Simulation summary

compound, symmetry, theory, result
monoclinic Mg₂Nb₂VO₈, "C2/c, No. 15", r2SCAN+U, energy above hull 10 meV/atom; density 4.72 g/cm³
monoclinic K₂BrF₈, "C2/m, No. 12", r2SCAN, energy above hull 36 meV/atom; cohesive energy 2.58 eV/atom; density 2.60 g/cm³